[r2SCAN] Ga3Ni6CoLi2 in P-3m1, No. 164: bulk modulus B = 150 GPa